First-principles data

ScHfRhZn (space group #216), neutral zinc vacancy (VZn), 32-atom cell; HSE03; density of electronic states g(E) within roughly 0.4 eV on either side of the Fermi level 0.501 states/eV per atom
Ba2Fe2OSe2F2(100) slab (space group #139), 4.1 Å film; HISS; computed band gap 2.51 eV
CdSiN2(010) slab (space group #33), 13.3 Å film; hybrid DFT (HSE06); CBM depth below vacuum 3.54 eV
CdI2 (space group #164), sheet, 2 layers; rVV10; me* 0.46 m0
WRu3Ge4 (space group #146), neutral tungsten vacancy (VW), 32-atom cell; r2SCAN+SOC; density of electronic states g(E) within roughly 0.4 eV on either side of the Fermi level 0.524 states/eV per atom
Ti3In (space group #223), neutral indium-on-titanium antisite defect (InTi), 32-atom cell; hybrid DFT (HSE06); density of electronic states g(E) within roughly 0.4 eV on either side of the Fermi level 0.892 states/eV per atom
Mg3Ga13 (space group #38), neutral magnesium vacancy (VMg) (next to 10 Ga and 2 Mg), 32-atom cell; DFT-PBEsol (remark: doubtful); density of electronic states g(E) within roughly 0.4 eV on either side of the Fermi level 0.409 states/eV per atom
RhCo8S8 (space group #139), substitutional iron impurity at the cobalt site (FeCo), 1 in 16; r2SCAN+rVV10 (remark: doubtful: it includes the strain energy of another functional's geometry); substitutional energy 0.43 eV
SrMnRhGe2, (100) film, about 8 Å thick, with Cu for the outermost Mn; hybrid DFT (HSE06); density of electronic states g(E) within roughly 0.2 eV on either side of the Fermi level 0.372 states/eV per atom; spin polarisation of the electronic states near the Fermi level 9.47 %; maximum site-projected spin moment 3.897 μB
TaP (space group #109), substitutional chlorine impurity at the phosphorus site (ClP), 1 in 18; r2SCAN+rVV10; computed energy separation between the highest filled and lowest empty states 0.000 eV
V5Cr (space group #65), neutral vanadium vacancy (Vac_V) (site 1 of 3), 24-atom cell; DFT (r2SCAN); density of electronic states g(E) within roughly 0.4 eV on either side of the Fermi level 1.369 states/eV per atom
MgY2Rh3(10-10) slab (space group #164), 4.0 Å film; DFT-PBEsol; vacuum work function 3.07 eV